compound	system	functional	remark	bond dissociation energy at 0 K [eV]
gas-phase Co(CO)(NO)(PH₃) fragmentation yielding Co(NO)(PH₃) and CO	-	B2GP-PLYP-D3(BJ)//ωB97X-D3(BJ)	not checked against measurements	1.63
gas-phase dissociation Rh(C5Me5)(cod) → Rh(C5Me5) + cod	cod: 1,5-cyclooctadiene	ωB97M-V//ωB97X-D3(BJ)	not checked against measurements	3.64
the gas-phase dissociation InMe2(iBu) → InMe2 + iBu	-	B2GP-PLYP-D3(BJ)//ωB97X-D3(BJ)	not checked against measurements	2.56
the gas-phase dissociation SiMe2I → SiMeI + CH3	-	B2GP-PLYP-D3(BJ)//ωB97X-D3(BJ)	not checked against measurements	2.42
dissociation of SnBrI₂ into SnI₂ and Br in the gas phase	-	ωB97M-V//ωB97X-D3(BJ)	not checked against measurements	1.55
In(SiH₃)(g) dissociating to In(g) and SiH₃(g)	-	PBE0-D3(BJ)//ωB97X-D3(BJ)	not checked against measurements	2.03
gas-phase dissociation AlH2(OiPr) → AlH2 + OiPr	-	ωB97M-V//ωB97X-D3(BJ)	not checked against measurements	5.04
gas-phase dissociation Zn(NMe2) → Zn + NMe2	-	B2GP-PLYP-D3(BJ)//ωB97X-D3(BJ)	not checked against measurements	0.43